VPd12Ga3 (space group P4/mmm) | r2SCAN | net magnetic moment μ: 0.00 Bohr magnetons per atom
Y₂CoInC (space group P4/mmm, No. 123) | r2SCAN | net magnetic moment μ: 0.00 Bohr magnetons per atom